Simulation summary

r²SCAN run on monoclinic BaAs₂O₆ (C2/c), absolute temperature 300 K finished: 50% thermal conductivity accumulation frequency at 100 nm grain size = 70 cm^-1, 90% thermal conductivity accumulation frequency at 100 nm grain size = 356 cm^-1
r²SCAN run on KLiTmF5 (P21/c), at 300 K finished: 50% thermal conductivity accumulation frequency at 100 nm grain size = 54 cm^-1, 90% thermal conductivity accumulation frequency at 100 nm grain size = 169 cm^-1